Computed values

| Crystal | Space group | Functional | ħω_p [eV] | RMS Fermi velocity [×10⁵ m/s] | ρ·λ [×10⁻¹⁶ Ω m²] | Plasma frequency along the direction where it is lowest [eV] | Largest principal plasma frequency [eV] | ρ × λ (best axis) [×10⁻¹⁶ Ω m²] |
|---|---|---|---|---|---|---|---|---|
| Y2Co2Zn | C2/c | r²SCAN | 1.82 | 2.32 | 37.5 | 1.71 | 1.90 | 34.8 |
| Sr2SnGe3 | Pnma | r²SCAN | 1.98 | 3.83 | 53.8 | 0.88 | 2.90 | 27.4 |
| titanium iridium carbide (Ti3IrC) | #74 | r²SCAN | 3.39 | 3.15 | 13.9 | 3.22 | 3.62 | 12.7 |
| Mg-Pd-Pt compound Mg4PdPt2 | #166 | r²SCAN | 5.49 | 8.31 | 14.2 | 5.06 | 5.69 | 13.3 |